{"compound": "GeH3BrClF", "space_group": "Pnma", "method": "r²SCAN+D3(BJ)", "energy of formation [eV per atom]": -0.5}
{"compound": "Sr4PbSeI2", "space_group": "P2/m", "method": "DFT-r2SCAN", "energy of formation [eV per atom]": -1.6}
{"compound": "Fe₂ZrYCGe₂", "space_group": "Cm", "method": "DFT-r2SCAN", "energy of formation [eV per atom]": -0.5}
{"compound": "CuAg₉", "space_group": "C2/m", "method": "DFT-r2SCAN", "energy of formation [eV per atom]": 0.0}
{"compound": "GaLi₈", "space_group": "I4/mmm", "method": "DFT (LDA)", "energy of formation [eV per atom]": -0.1}
{"compound": "Sn₃ZrS₄Te₄", "space_group": "C2", "method": "DFT-r2SCAN", "remark": "doubtful: it includes the strain energy of another functional's geometry", "energy of formation [eV per atom]": -0.5}
{"compound": "Sn₂Ti₃S₃Se₇", "space_group": "P3m1", "method": "DFT (LDA)", "remark": "doubtful: it includes the strain energy of another functional's geometry", "energy of formation [eV per atom]": -0.9}
{"compound": "LiTbS₂", "space_group": "R-3m", "method": "DFT-PBEsol", "energy of formation [eV per atom]": -1.9}